Calculated properties

PBE0-D3(BJ) gives the gas-phase reaction Fe(CO)4 → Fe(CO)3 + CO (remark: a ground state's spin is unsure) a reactant Fe-C distance to the leaving group of 1.844 Å, a total Wiberg-Mayer bond index to the leaving ligand of 0.74, an inverse compliance constant of the breaking bond of 212 N/m, a q$_{Bader}$(LG), reactant (LG = leaving group) of -0.19 e and a D$_{e}$ to unrelaxed fragments of 158 kJ/mol.
PBE0-D3(BJ) predicts that the gas-phase reaction Fe(dmp)2 → Fe(dmp) + dmp (dmp: 3-dimethylaminopropyl) (remark: a ground state's spin is unsure) has a reactant Fe-C distance to the leaving group of 2.081 Å, a reactant Fe-N distance to the leaving group of 2.250 Å, a total Wiberg-Mayer bond index to the leaving ligand of 0.69, a q$_{Bader}$(LG), reactant (LG = leaving group) of -0.55 e and a D$_{e}$ to unrelaxed fragments of 396 kJ/mol.
PBE0-D3(BJ) predicts that the gas-phase reaction Fe(CO)4(PH3) → Fe(CO)3(PH3) + CO has a reactant Fe-C distance to the leaving group of 1.775 Å, a total Wiberg-Mayer bond index to the leaving ligand of 0.80, an inverse compliance constant of the breaking bond of 308 N/m, a q$_{Bader}$(LG), reactant (LG = leaving group) of -0.23 e and a D$_{e}$ to unrelaxed fragments of 241 kJ/mol.
PBE0-D3(BJ) gives the gas-phase reaction FeCpEt(CO)2 → FeCp(CO)2 + Et a reactant Fe-C distance to the leaving group of 2.043 Å, a total Wiberg-Mayer bond index to the leaving ligand of 0.65, an inverse compliance constant of the breaking bond of 171 N/m, a q$_{Bader}$(LG), reactant (LG = leaving group) of -0.22 e and a D$_{e}$ to unrelaxed fragments of 212 kJ/mol.